Calculations on Cs2Ba2TeO6 (space group C2/m) with r²SCAN with spin–orbit coupling yield a valence-band spin splitting of 0.00 meV, a valence-band linear Rashba/Dresselhaus spin-splitting coefficient of 0.00 eV Å, a conduction band spin-splitting energy of 0.00 meV and a spin-splitting parameter α of the conduction band of 0.00 eV Å.